Simulation summary

When gaseous AlH2(CH3) (10 Pa in N₂ diluent (100 Pa)) is calculated with unimolecular rate theory on PBE0-D3(BJ) (remark: the same calculation in ωB97M-V missed its lab check on main-group rates), the log10(k_tot/s⁻¹) for one-step unimolecular decomposition at 100 °C is -24.9, the log10(k_tot/s⁻¹) for one-step unimolecular decomposition at 200 °C is -16.9, the log10(k_tot/s⁻¹) for one-step unimolecular decomposition at 300 °C is -11.6, the log10(k_tot/s⁻¹) for one-step unimolecular decomposition at 400 °C is -7.9 and the temperature needed for one-step unimolecular decomposition at a total rate of 0.01 s⁻¹ is 650 °C.
We ran unimolecular rate theory on ωB97M-V//PBE0-D3(BJ) on gaseous CHF3 (10 Pa in N₂ diluent (100 Pa)) (remark: this method missed its lab check on main-group rates) and found that its log10(k_tot/s⁻¹) for one-step unimolecular decomposition at 100 °C is -28.3, its log10(k_tot/s⁻¹) for one-step unimolecular decomposition at 200 °C is -19.6, its log10(k_tot/s⁻¹) for one-step unimolecular decomposition at 300 °C is -14.0 and its log10(k_tot/s⁻¹) for one-step unimolecular decomposition at 400 °C is -10.1.
We ran unimolecular rate theory on r2SCAN-D4//PBE0-D3(BJ) on gaseous Al(N(CH3)2)Cl2 (10 Pa in 100 Pa of N2) (remark: the same calculation in ωB97M-V missed its lab check on main-group rates) and found that its log10(k_tot/s⁻¹) for one-step unimolecular decomposition at 100 °C is -7.8, its log10(k_tot/s⁻¹) for one-step unimolecular decomposition at 200 °C is -3.3, its log10(k_tot/s⁻¹) for one-step unimolecular decomposition at 300 °C is -0.3, its log10(k_tot/s⁻¹) for one-step unimolecular decomposition at 400 °C is 1.7 and its temperature needed for one-step unimolecular decomposition at a total rate of 0.01 s⁻¹ is 240 °C.
We ran unimolecular rate theory on ωB97M-V//PBE0-D3(BJ) on gaseous AlH2(Me-amd) (10 Pa in 100 Pa of N2, Me-amd: N,N'-dimethylacetamidinate) (remark: this method missed its lab check on main-group rates) and found that its log10(k_tot/s⁻¹) for one-step unimolecular decomposition at 100 °C is -19.0, its log10(k_tot/s⁻¹) for one-step unimolecular decomposition at 200 °C is -12.5, its log10(k_tot/s⁻¹) for one-step unimolecular decomposition at 300 °C is -8.2, its log10(k_tot/s⁻¹) for one-step unimolecular decomposition at 400 °C is -5.2 and its temperature needed for one-step unimolecular decomposition at a total rate of 0.01 s⁻¹ is 545 °C.
We ran unimolecular rate theory on PBE0-D3(BJ) on gaseous BH2Br (10 Pa in N₂ diluent (100 Pa)) (remark: the same calculation in ωB97M-V missed its lab check on main-group rates) and found that its log10(k_tot/s⁻¹) for one-step unimolecular decomposition at 100 °C is -40.1, its log10(k_tot/s⁻¹) for one-step unimolecular decomposition at 200 °C is -29.3, its log10(k_tot/s⁻¹) for one-step unimolecular decomposition at 300 °C is -22.2 and its log10(k_tot/s⁻¹) for one-step unimolecular decomposition at 400 °C is -17.3.
We ran unimolecular rate theory on ωB97M(2)//PBE0-D3(BJ) on gaseous Al(C2H5)3 (10 Pa in N₂ diluent (100 Pa)) (remark: the same calculation in ωB97M-V missed its lab check on main-group rates) and found that its log10(k_tot/s⁻¹) for one-step unimolecular decomposition at 100 °C is -6.0, its log10(k_tot/s⁻¹) for one-step unimolecular decomposition at 200 °C is -2.0, its log10(k_tot/s⁻¹) for one-step unimolecular decomposition at 300 °C is 0.6, its log10(k_tot/s⁻¹) for one-step unimolecular decomposition at 400 °C is 2.4 and its temperature needed for one-step unimolecular decomposition at a total rate of 0.01 s⁻¹ is 200 °C.
When gaseous Al(CH3O)Cl2 (10 Pa in N₂ diluent (100 Pa)) is calculated with unimolecular rate theory on ωB97M(2)//PBE0-D3(BJ) (remark: the same calculation in ωB97M-V missed its lab check on main-group rates), the log10(k_tot/s⁻¹) for one-step unimolecular decomposition at 100 °C is -13.1, the log10(k_tot/s⁻¹) for one-step unimolecular decomposition at 200 °C is -7.5, the log10(k_tot/s⁻¹) for one-step unimolecular decomposition at 300 °C is -3.9, the log10(k_tot/s⁻¹) for one-step unimolecular decomposition at 400 °C is -1.4 and the temperature needed for one-step unimolecular decomposition at a total rate of 0.01 s⁻¹ is 370 °C.